First-principles data

Compound & System & Theory & Remark & Result \\
\hline
bare rutile TiO$_{2}$(110) & ordered monolayer of the carboxylic acid C7H6O2 (R-COOH → RCOO* + H*, R = phenyl, H* on a surface anion), grafting density 2.61 molecules/nm², 1 per simulation cell & rev-vdW-DF2 & sensitive to the slab's thickness & mean number of bonds to the surface 2 per molecule; mean bond length from the molecule's O to the surface's Ti 2.08 Å \\
4H-SiC(0001) surface with 1 ML OH (one per outermost Si atom) & ordered monolayer of the silanetriol C7H10O3Si (O-H* + R-Si(OH)3 → O-Si(OH)2R* + H2O, R = benzyl), grafting density 4.07 molecules/nm², 2 per simulation cell & rev-vdW-DF2 & on the hexagonally stacked one of this polytype's two terraces; the silanes aren't cross-linked & mean number of bonds to the surface 1 per molecule; mean bond length from the molecule's Si to the surface's O 1.66 Å \\
bare TiN(100) & ordered monolayer of the phosphonic acid C6H2F5O3P (R-PO(OH)2 → RPO3H* + ½ H2, R = pentafluorophenyl), 2.8 molecules per nm², 1 per cell & rev-vdW-DF2 & - & mean number of bonds to the surface 2 per molecule; mean bond length from the molecule's O to the surface's Ti 2.09 Å \\
bare WC(0001), ending in W & ordered monolayer of the carboxylic acid C7H6O2 (R-COOH → RCOO* + ½ H2, R = phenyl), grafting density 3.9 molecules/nm², 2 per simulation cell & rev-vdW-DF2 & a carboxylate has bent over, and binds through its carbon too; a ring has leant over, and binds through its carbons & mean number of bonds to the surface 6 per molecule; mean bond length from the molecule's O to the surface's W 2.06 Å; mean bond length from the molecule's C to the surface's W 2.44 Å \\
clean tantalum (110) surface & ordered monolayer of the thiol C6HF5S (R-SH → RS* + ½ H2, R = pentafluorophenyl), grafting density 3.72 molecules/nm², 2 per simulation cell & rev-vdW-DF2 & a packing with broken molecules is lower, so the layer may not last & mean number of bonds to the surface 4 per molecule; mean bond length from the molecule's S to the surface's Ta 2.60 Å \\
clean rhodium (111) surface & ordered monolayer of the carboxylic acid C7HF5O2 (R-COOH → RCOO* + ½ H2, R = pentafluorophenyl), grafting density 3.22 molecules/nm², 2 per simulation cell & rev-vdW-DF2 & - & mean number of bonds to the surface 2 per molecule; mean bond length from the molecule's O to the surface's Rh 2.08 Å \\
bare AlN(10-10) & ordered monolayer of the carboxylic acid C13H10O2 (R-COOH → RCOO* + H*, R = biphenyl-4-yl, H* on a surface anion), 2.59 molecules per nm², 2 per cell & rev-vdW-DF2 & - & mean number of bonds to the surface 2 per molecule; mean bond length from the molecule's O to the surface's Al 1.88 Å \\
bare monoclinic HfO2(001) & ordered monolayer of the phosphonic acid C6H2F5O3P (R-PO(OH)2 → RPO3H* + H*, R = pentafluorophenyl, H* on a surface anion), 1.9 molecules per nm², 1 per cell & rev-vdW-DF2 & protons moved, so the layer isn't quite the equation's product; includes a rearrangement of the surface; the reference surface relaxed to a lower form & mean number of bonds to the surface 4 per molecule; mean bond length from the molecule's O to the surface's Hf 2.22 Å \\
H-capped Ge(111) (every first-layer Ge bearing a single H) & ordered monolayer of the alkyne C8H6 (Ge-H* + R-C≡CH → Ge-CH=CHR*, R = phenyl), grafting density 3.61 molecules/nm², 2 per simulation cell & rev-vdW-DF2 & - & mean number of bonds to the surface 1 per molecule; mean bond length from the molecule's C to the surface's Ge 1.96 Å \\
clean iridium (111) surface & ordered monolayer of the sulfonic acid C6H6O3S (R-SO3H → RSO3* + ½ H2, R = phenyl), grafting density 4.49 molecules/nm², 2 per simulation cell & rev-vdW-DF2 & - & mean number of bonds to the surface 3 per molecule; mean bond length from the molecule's O to the surface's Ir 2.25 Å \\
unpassivated (10$\bar{1}$0) face of wurtzite ZnO & ordered monolayer of the phosphonic acid C12H11O3P (R-PO(OH)2 → RPO3H* + H*, R = biphenyl-4-yl, H* on a surface anion), grafting density 3.98 molecules/nm², 2 per simulation cell & rev-vdW-DF2 & protons moved, so the layer isn't quite the equation's product & mean number of bonds to the surface 2 per molecule; mean bond length from the molecule's O to the surface's Zn 2.02 Å \\
clean palladium (111) surface & ordered monolayer of the carboxylic acid C7H6O2 (R-COOH → RCOO* + ½ H2, R = phenyl), grafting density 5.09 molecules/nm², 2 per simulation cell & rev-vdW-DF2 & r2SCAN+rVV10's magnetism here may be an artefact; without spin, though the layer may be magnetic & mean number of bonds to the surface 2 per molecule; mean bond length from the molecule's O to the surface's Pd 2.09 Å \\